Computed values

[PET-MAD-S 1.6 (machine-learned potential)] PdSb2 (Pnnm): GH = 31.13 GPa, E_VRH = 82.78 GPa, Poisson's ratio νH in the Hill approximation = 0.330, longitudinal sound velocity vl (polycrystalline) = 3.895 km s⁻¹, transverse elastic wave velocity in the polycrystal = 1.963 km s⁻¹, θD from the mean sound velocity = 227.3 K
[PET-MAD-S 1.6 (machine-learned potential)] NbTa3 (P42/mmc) (remark: without LO-TO splitting): top zone-centre optical mode = 220 1/cm
[PET-OMat-S (machine-learned potential)] BiMoN₃ (Cmcm), (001) plane strained biaxially by -2% (remark: without LO-TO splitting): top zone-centre optical mode = 843 1/cm
[DFT (r2SCAN)] RhAuCuZn (Pmmm): average DOS within approximately ±0.2 eV of the Fermi level = 0.537 states/eV per atom, avg. Fermi velocity vF = 4.260 10⁵ m/s, free-carrier plasma energy averaged over all directions = 5.275 eV, orientationally averaged ρλ figure of merit = 10.48 10⁻¹⁶ Ω m²
[DFT (PBEsol)] ordered FrAuSe₀.₂₅S₀.₇₅ (Imm2): hole eff. mass (directional harmonic avg.) = 0.827 m_e, largest normal-mode wavenumber at the simulation cell's Brillouin-zone center = 337.0 1/cm, energy relative to the composition-weighted average of FrAuSe and FrAuS in their Cmcm forms = 0.909 meV per atom
[DFT (PBEsol)] Ge₇C₉ (P3m1) (remark: without LO-TO splitting): top zone-centre optical mode = 958 1/cm
[DFT (r2SCAN)] AgTi₂As₃ (P-4m2): theoretical density = 6.848 g cm⁻³, ⟨dNN⟩ = 2.638 angstrom, cell length a = 3.654 angstrom, cell parameter along the c axis = 7.782 angstrom, mean Ag-site bond distance (CN = 8) = 2.729 angstrom
[DFT (r2SCAN)] K₂PtS₂ (Immm), (010) plane strained biaxially by +1%: total energy per atom referenced to zero strain = 1.488 meV per atom, average in-plane stress (tensile positive) = 0.978 GPa
[DFT (r2SCAN)] Rh₂CuAl₃ (P4/mmm): cell length a = 2.959 angstrom, cell parameter along the c axis = 8.991 angstrom, theoretical density = 7.391 g cm⁻³, ⟨dNN⟩ = 2.570 angstrom, mean separation ⟨d⟩ between rhodium and its 8 closest neighbors = 2.577 angstrom
[SevenNet-0 (machine-learned potential)] Nb₃CN₂ (Ima2) (remark: without LO-TO splitting): top zone-centre optical mode = 651 1/cm
[rVV10] SiSbTe3 (P21/m) (remark: doubtful): average DOS within approximately ±0.2 eV of the Fermi level = 0.498 states/eV per atom
[DFT (PBEsol)] ZnHgO2 (C2/c), -4.5% biaxial strain in the (001) plane, other dimensions held: total energy per atom referenced to zero strain = 53.58 meV per atom, average in-plane stress (tensile positive) = -16.43 GPa
[v2-sregTM] BaIrF₆ (R-3m): average DOS within approximately ±0.2 eV of the Fermi level = 0.773 states/eV per atom, spin polarization near the Fermi level = -99.35 %, highest spin magnetic moment among all atomic sites = 0.707 Bohr magnetons
[PBEsol+DMFT] Mg₃TiRh₄ (P4/mmm): highest long-lived on-site d-electron moment in the paramagnetic (PM) phase = 0.069 Bohr magnetons, max. instantaneous d moment = 1.543 Bohr magnetons, effective mass enhancement = 1.111
[DFT (PBEsol)] Ba2CaO3 (C2/c): average volume per atom = 20 Å³/atom
[PBEsol+D3] cassiterite (SnO₂), (110) plane strained biaxially by +3.6%: computed minimum direct energy gap = 0.401 eV [observed: unstrained SnO2 (tetragonal, P42/mnm): band gap 3.6 eV]